Calculated properties

At the dielectric-dependent range-separated hybrid r2SCAN level, Cl_ad on free-standing ML GaS (remark: such values missed their lab check) shows a transition level above valence band (+1/0) of 1.86 eV, a transition level below conduction band (+1/0) of 2.43 eV, a transition level relative to the vacuum level (+1/0) of -5.47 eV, a transition level above valence band (0/-1) of 2.54 eV, a transition level below conduction band (0/-1) of 1.75 eV and a transition level relative to the vacuum level (0/-1) of -4.80 eV.
At the DFT-HSE06 level, Ni incorporated on the Ba sublattice in tetragonal perovskite BaTiO$_{3}$ (remark: the perfect host is probably unstable at 0 K; less sure for a partly filled d or f shell; the host's gap is unsure; this method missed its lab check) shows a transition level above valence band (+1/0) of 1.28 eV, a transition level below conduction band (+1/0) of 2.08 eV, a transition level above valence band (0/-1) of 3.06 eV and a transition level below conduction band (0/-1) of 0.31 eV.
According to r2SCAN+rVV10, P on S's site in free-standing monolayer PdS2 (pentagonal) (remark: such values missed their lab check) has a transition level above valence band (+1/0) of -0.20 eV, a transition level below conduction band (+1/0) of 1.64 eV, a transition level relative to the vacuum level (+1/0) of -5.95 eV, a transition level above valence band (0/-1) of 1.20 eV, a transition level below conduction band (0/-1) of 0.23 eV and a transition level relative to the vacuum level (0/-1) of -4.55 eV.
At the DD-RSH-CAM + a hydrogenic model with r2SCAN's band mass level, Sb incorporated on the Si sublattice in 3C-SiC (F$\bar{4}$3m) (remark: this method missed its lab check) shows a transition level above valence band (+1/0) of 2.40 eV and a transition level below conduction band (+1/0) of 0.04 eV.
According to r2SCAN with HSE06 band edges, Na incorporated on the Ge sublattice in ordered Ge$_{0.25}$Si$_{0.75}$ (P$\bar{4}$m2) (ordered alloy) (remark: this method missed its lab check) has a transition level above valence band (+1/0) of 0.27 eV, a transition level below conduction band (+1/0) of 0.65 eV, a transition level above valence band (0/-1) of 0.78 eV and a transition level below conduction band (0/-1) of 0.15 eV.
At the r2SCAN with HSE06 band edges level, Fe incorporated on the Al sublattice in ordered Sc$_{0.125}$Al$_{0.875}$N (Cm) (ordered compound, not a random alloy, Wyckoff site 2a, 4 × N at d$_{avg}$ = 1.91 Å) (remark: less sure for a partly filled d or f shell; a charge may not be stable; an unsure finite-size correction; the carriers may be the host's own; the host's gap may be too narrow; this method missed its lab check) shows a transition level above valence band (+3/+2) of 0.05 eV and a transition level below conduction band (+3/+2) of 5.29 eV.
According to r2SCAN with HSE06 band edges, interstitial Cu in anatase TiO2 (I41/amd) (remark: a lower state may be missing; less sure for a partly filled d or f shell; the host's gap is unsure) has a transition level above valence band (+3/+2) of 1.50 eV, a transition level below conduction band (+3/+2) of 2.13 eV, a transition level above valence band (+2/+1) of 2.73 eV and a transition level below conduction band (+2/+1) of 0.90 eV.
At the DFT-HSE06 level, P at an interstitial site in GeAsSe (Pnna) (remark: a lower state may be missing; this method missed its lab check) shows a transition level above valence band (+1/0) of 0.84 eV, a transition level below conduction band (+1/0) of 1.47 eV, a transition level above valence band (0/-1) of 1.08 eV and a transition level below conduction band (0/-1) of 1.23 eV.
According to DFT-HSE06, Ti incorporated on the Cd sublattice in wurtzite CdS (P6$_{3}$mc) (remark: less sure for a partly filled d or f shell; this method missed its lab check) has a transition level above valence band (+2/+1) of 0.79 eV, a transition level below conduction band (+2/+1) of 1.44 eV, a transition level above valence band (+1/0) of 1.91 eV and a transition level below conduction band (+1/0) of 0.31 eV.
According to DFT-r2SCAN, Te incorporated on the O sublattice in m-HfO$_{2}$ (O site type: 3 × Hf at mean 2.08 Å, spin polarization 1 μB at q = +3 and 0 μB at q = +2, metastable minimum used for q = +3) (remark: it has rearranged away from the named sites; one charge is never the lowest (negative U); this method missed its lab check) has a transition level above valence band (+3/+2) of 1.18 eV and a transition level below conduction band (+3/+2) of 3.41 eV.
At the G0W0 from r2SCAN + r2SCAN+rVV10 relaxation energies level, B at an interstitial site in AlSb (remark: a lower state may be missing; spin-orbit coupling matters here, and is left out; a charge may not be stable; not converged with the cell's size; not checked against measurements) shows a transition level above valence band (0/-1) of 1.02 eV.
At the DD-RSH-CAM level, Ba incorporated on the Si sublattice in zinc-blende Ge$_{0.5}$Si$_{0.5}$ (remark: a charge may not be stable; not converged with the cell's size) shows a transition level above valence band (-1/-2) of 0.88 eV and a transition level below conduction band (-1/-2) of 0.13 eV.
At the DD-r2SCAN level, Br incorporated on the O sublattice in sapphire (Al$_{2}$O$_{3}$) (total magnetization (μB): 2 for q = +3, 1 for q = +2) (remark: one charge is never the lowest (negative U); the spin is unsure) shows a transition level above valence band (+3/+2) of 1.70 eV and a transition level below conduction band (+3/+2) of 8.45 eV.
At the DFT-HSE06 level, a single N-for-O substitution in an amorphous oxide with cation composition In:Ga:Zn = 10:1:1 (at an O position whose bonds to In were 2.09, 2.15, 2.26 and 2.42 Å long before the defect was created) (remark: a learned potential made the glass; not checked against measurements, and a related check on crystals missed; one site in one model; includes a lasting rearrangement of the glass) shows a transition level above valence band (+1/-1) of 1.64 eV.
At the r2SCAN+rVV10 level, Ta substituting for Mo in free-standing monolayer 2H-MoTe$_{2}$ (remark: such values missed their lab check) shows a transition level above valence band (0/-1) of 0.37 eV, a transition level below conduction band (0/-1) of 0.80 eV and a transition level relative to the vacuum level (0/-1) of -4.70 eV.
According to DD-RSH-CAM + a hydrogenic model with r2SCAN's band mass, interstitial Li in α-GeTe (R3m) (remark: a lower state may be missing; spin-orbit coupling matters here, and is left out; this method missed its lab check) has a transition level above valence band (+1/0) of 0.55 eV and a transition level below conduction band (+1/0) of 0.00 eV.